Simulation summary

When the gas-phase reaction RuH2(PF3)4 → RuH2(PF3)3 + PF3 is calculated with a collision-limit estimate on PBE0-D3(BJ) with Lindemann falloff (remark: not checked against measurements), the log10 of the upper-bound first-order rate constant (s⁻¹) at 300 °C under 100 Pa of N2 is 2.1.